crystal; system; theory; remark; result
gaseous WCl2⁻; quartet, anion of: tungsten dichloride; ωB97X-D3(BJ); a ground state's spin is unsure; "r(W-Cl) (center to ligand) 2.328 Å; ∠Cl–W–Cl 180 degrees"
WCl₅ + SiH₂ → W(SiH₂Cl)Cl₄ (insertion, gas phase); -; ωB97X-D3(BJ); the bond is only partly broken in the product; "d(W–Cl) of the broken bond in the product 2.71 Å; W–Cl Mayer bond order in the product (broken bond) 0.32; length of the newly formed W–Si bond in the product 2.49 Å; Mayer bond order between the newly bonded W and Si atoms in the product 0.87; length of the newly formed Si–Cl bond in the product 2.10 Å; Mayer bond order between the newly bonded Si and Cl atoms in the product 0.97"
precomplex for the vapor-phase conversion of WCl₅ and Si(OH)(OSiH₃)₃ into W(OSi(OSiH₃)₃)Cl₄ and HCl; "doublet; second reactant: a molecular model of a lone silanol; surface modeled: silica"; ωB97X-D3(BJ); -; "d(W–Cl) for the bond broken by the reaction 2.32 Å; W-Cl Mayer bond order (bond broken by the reaction) 1.05; d(H–O) for the bond broken by the reaction 0.97 Å; H-O Mayer bond order (bond broken by the reaction) 0.88; r(W–O) for the bond made in the reaction 2.18 Å; W–O Mayer BO (bond made in the reaction) 0.39"
WCl₅ + SiF₂ → W(SiClF₂)Cl₄ (insertion, gas phase); -; ωB97X-D3(BJ); -; "d(W–Cl) of the broken bond in the product 2.87 Å; W–Cl Mayer bond order in the product (broken bond) 0.26; length of the newly formed W–Si bond in the product 2.47 Å; Mayer bond order between the newly bonded W and Si atoms in the product 0.91; length of the newly formed Si–Cl bond in the product 2.07 Å; Mayer bond order between the newly bonded Si and Cl atoms in the product 1.07"